formula  space group  case  functional  remark  gallium-69 hyperfine parameter along the principal axis of weakest coupling [MHz]  ⁶⁹Ga principal hyperfine coupling constant (second largest in magnitude) [MHz]  ⁶⁹Ga A-tensor eigenvalue of largest magnitude [MHz]
wurtzite GaN  P63mc, #186  Sc_Ga–V_Ga center, charge 0, spin 3/2, about Cs symmetry, nucleus: Ga with 4 N at 1.93 to 1.94 Å, 1.94 Å from the atom with the most spin, mean of 2 alike  HSE  the isotropic part lacks core polarization  -29.5  -32.9  -33.5
zinc-blende GaAs  -  B_Ga–H_i center, charge 0, spin 1/2, about C3v symmetry, nucleus: Ga with 4 As at 2.45 to 2.46 Å, 10.49 Å from the atom with the most spin, mean of 3 alike  HSE  the isotropic part lacks core polarization  5.63  5.88  6.19
beta-Ga2O3  C2/m, #12  Al_Ga–Li_Ga center, charge 0, spin 1, on the Ga site with 4 O at a mean 1.84 Å and the Ga site with 6 O at a mean 2.00 Å, about C1 symmetry, nucleus: Ga with 4 O at 1.81 to 1.90 Å, 4.69 Å from the atom with the most spin  HSE  the isotropic part lacks core polarization  -38.6  -40.1  -41.1